We ran r²SCAN on substitutional Pd on the Cu site (Pd_Cu) in Sc4IrCu2Al (space group R-3m) (1 in 8) and found that its mean density of states in a window of roughly ±0.4 eV centred on EF is 0.562 states/eV per atom. We ran HSE06 on F substituting for O (next to 5 Ba and 1 La) in Ba4LaO5 (space group I4) (1 in 15) and found that its mean density of states in a window of roughly ±0.4 eV centred on EF is 0.215 states/eV per atom. We ran GGA-PBEsol on Ag substituting for Ir in Mg6IrBi2 (space group P31m) (1 in 6) and found that its mean density of states in a window of roughly ±0.4 eV centred on EF is 0.327 states/eV per atom. We ran rVV10 on substitutional S on the Se site (S_Se) (next to 1 Hf and 2 Sn) in Hf2ZrSn2Se10 (space group P-1) (1 in 20) and found that its mean density of states in a window of roughly ±0.4 eV centred on EF is 0.301 states/eV per atom. When LaY2Ni9 (space group C2/m) is calculated with GGA-PBEsol, the mean density of states in a window of roughly ±0.4 eV centred on EF is 0.992 states/eV per atom. We ran HSE06 on Pb substituting for Ru in B2 TiRu (space group Pm-3m) (12.5% Pb) and found that its mean density of states in a window of roughly ±0.4 eV centred on EF is 0.455 states/eV per atom. When substitutional Sn on the Bi site (Sn_Bi) in CaScBi2 (space group R-3m) (1 in 14) is calculated with GGA-PBEsol, the mean density of states in a window of roughly ±0.4 eV centred on EF is 0.418 states/eV per atom. We ran HSE06+D3(BJ) on the neutral Ti self-interstitial (Ti_i) in TiMo3Se8 (space group P-6m2) (36-atom cell) (remark: doubtful: the cells may differ in a second way, such as a distortion that only some of them made, so their differences needn't come from the stated change) and found that its mean density of states in a window of roughly ±0.4 eV centred on EF is 0.275 states/eV per atom.